Simulation summary

Task: estimate the HSE06 result for the neutral H interstitial in Cd₄HgZnTe₆ (Cm) (36-atom simulation cell, with respect to the elemental phases) (remark: doubtful: it includes the strain energy of another functional's geometry).
Answer: E_form 1.92 eV